Calculated properties

H at an interstitial site in amorphous In-Sn-Zn oxide (In:Sn:Zn = 4:1:1 at. ratio); HISS (remark: a learned potential made the glass; not checked against measurements); standard deviation among samples of the +1/-1 charge-state transition level, taking the energetically most favourable site for each charge and only hydridic H at charge -1: 0.13 eV